Computed values

ordered In₀.₂₅Ga₀.₅Al₀.₂₅P (space group No. 82) by DD-RSH-CAM → calculated electronic band gap 2.36 eV
Ba₂Ti₃MnAs₄O₂ (space group No. 69) by r²SCAN → calculated electronic band gap 0.00 eV
Lu2CrO6 (space group I-42m) by HSE → calculated electronic band gap 3.74 eV
ScCoAl₅ (space group No. 123) by HSE12s+SOC → calculated electronic band gap 0.00 eV